Simulation summary

Pu5Si3 (space group No. 140) by PBEsol => theoretical Eg 0.00 eV
Hf2V6SiGe3 (space group C2) by r2SCAN => theoretical Eg 0.00 eV
Na2UO4 (space group I4/mmm) by sX-LDA => theoretical Eg 3.73 eV
BeHgZn3Se5 (space group C2), C2 order with 50% unlike pairs by r2SCAN => atomic volume 22.8 Å³ per atom
ordered In2Si1.5Ge0.5O7 (space group No. 166) by PBEsol => atomic volume 9.9 Å³ per atom
CaNi5 (space group No. 191) by r2SCAN => density of states N(E) averaged over approximately EF ± 0.2 eV 0.891 states/eV per atom, spin polarization P close to the Fermi level -69.31 %, largest atomic spin magnetic moment 0.571 μB
PdAu4 (space group No. 71) by BEEF-vdW => density of states N(E) averaged over approximately EF ± 0.2 eV 0.309 states/eV per atom
MnNi2As (space group No. 123), -1.6% biaxial strain in the (001) plane by PBEsol => cell parameter a 3.514 angstrom, c 3.693 angstrom, theoretical density 9.005 g cm⁻³, nearest-neighbor distance averaged over all atoms 2.485 angstrom, shortest Ni nearest-neighbour distance 2.485 angstrom, maximum first-shell bond length around nickel 2.549 angstrom